First-principles data

- PtNiPb2O6 (R3): HSE (remark: doubtful) calculated energy band gap 0.55 eV
- CsCrS2O8 (P-3): MACE-MPA-0 (machine-learned potential) (remark: without LO-TO splitting) ω_max(Γ) 1167 cm^-1